Q: What does r²SCAN give for hexagonal Zr3Rh2NiGa3 (P-62m)?
A: The volume per atom is 16.5 A^3/atom.

Task: estimate the r²SCAN result for Li9MgCo2O3 (P-3m1).
Answer: volume per atom 12.3 A^3/atom